{"compound": "Zr4C3Si", "space_group": "P63/mmc", "system": "neutral H_i, 64-site supercell, all Δμ = 0 relative to the elemental phases", "method": "PBEsol", "formation energy [eV]": 0.0}
{"compound": "Sn2Sb2Se5", "space_group": "P-3m1", "system": "neutral V_Sb, 36-site supercell, all Δμ = 0 relative to the elemental phases", "method": "r2SCAN", "remark": "doubtful: it includes the strain energy of another functional's geometry", "formation energy [eV]": 0.8}